cubic SiC (3C, F-43m) with 3.12% of the silicon atoms replaced by germanium (1.5×10²¹ cm⁻³), periodically doped with neutral impurities, r2SCAN cell parameters from before doping, excluding SOC
functional: r2SCAN meta-GGA
remark: not checked against measurements
relative conduction band velocity at E$_F$ assuming one electron per dopant (doped over undoped, with the dopant-array band-folding correction): 1
spectral weight of the unfolded conduction band at the level corresponding to one electron per dopant: 99 %
Ge character of the conduction band at the Fermi level corresponding to one electron per dopant: 2.3 %
contribution of the replaced host atom to the conduction band before doping, at the Fermi level for one electron per dopant: 2.3 %